Computed values

Sr2AuTe (Cmcm) was studied in r²SCAN+rVV10, where its current spin polarisation (positive for majority spin) equals 0.00 %, its √⟨v_F²⟩ equals 4.98 10⁵ m/s, its smallest principal value of the plasma frequency tensor equals 0.84 eV, its product of bulk resistivity and electron mean free path equals 32.2 10⁻¹⁶ Ω m², its ρ_0λ along the optimal transport axis equals 20.6 10⁻¹⁶ Ω m² and its ρ × λ (worst-case axis) equals 266.7 10⁻¹⁶ Ω m².
The (210) face of Y2CrO5 (Pnma) was studied in r²SCAN, where its γ_surf equals 0.86 J/m^2.
BiO2F (P4/mmm) was studied in r²SCAN (remark: the magnetic order is undecided), where its maximum atomic magnetic moment μ_max equals 0.13 μ_B, its magnetic polarization J equals 0.04 T and its abs((N_↑ − N_↓)/(N_↑ + N_↓)) at E_F equals 65 %.
Within r²SCAN, Zr4Nb4Ni (Cmc21) is found to have a bulk modulus B of 128 GPa.
Within the Boltzmann equation for a metal (r²SCAN, scaled by Ziman's formula, with PBEsol's spin-orbit correction), Th4C3N (R-3m) (spin-orbit: if heavy) is found to have a phonon contribution to the resistivity at 77 K from Ziman's formula with the r2SCAN functional and any spin-orbit coupling (SOC) correction of 5.66 micro-ohm cm.
RbTlEr4Ta2W4O24 (P21) was studied in PBE0, where its ρ equals 5.42 g/cm3 and its formation energy ΔE_cp relative to the most competing phases equals 52 meV atom⁻¹.
Within r²SCAN, the (211) face of Mg4V6N12Te (I-43m) (remark: may be polar) is found to have a γ_surf of 1.36 J/m^2.
The (0001) face of HfAlB4 (P6/mmm) was studied in r²SCAN, where its workfunction equals 4.35 eV.